Calculated properties

C (Fd-3m, #227), Co<sub>C</sub>, spin magnetic moments of 1 and 2 μB in charge states 0 and -1, respectively; r2SCAN meta-GGA (remark: this method missed its lab check); charge-state transition level (0/-) referenced to the VBM 2.96 eV; charge-state transition level (0/-) under the CBM 1.40 eV